* amorphous multicomponent oxide with In, Ga and Zn cations in a mole ratio of 1:4:1, Ga atom (bonded to 5 O; 3.35 Å from the defect) at interstitial H (charge +1; as a hydroxyl; nearest metals Ga at 2.4 Å, In at 2.7 Å, Ga at 3.0 Å, Zn at 3.1 Å and Ga at 3.4 Å): r2SCAN (remark: not checked against measurements; a learned potential made the glass; without the cell's charged background, about 0.2 eV higher per unit of positive charge; with the core hole its sign may differ) initial-state Ga 1s binding-energy shift (relative to its element's mean in the defect-free film) 0.14 eV, initial-state Ga 1s binding-energy shift (relative to the same atom without the defect) 0.10 eV